Computed values

transition-state theory on rev-vdW-DF2//r2SCAN+rVV10 predicts that the reaction HfCl4 → HfCl3* + Cl* at a full inhibitor layer of dichlorodimethylsilane (bound by SiMe2Cl2 + H* → SiC2H6Cl* + HCl; 3.3 per nm²), less one molecule per cell, on amorphous HfO2 with 6.7 OH per nm² (1.19 nm² cell, gas at 10 Pa) (remark: not checked against measurements; an unconfirmed saddle; one patch of a glass that a learned potential made; with estimated vibrations) has a log10 of the first-order rate constant for reaction of the adsorbed species, in s⁻¹, at 250 °C of -0.6.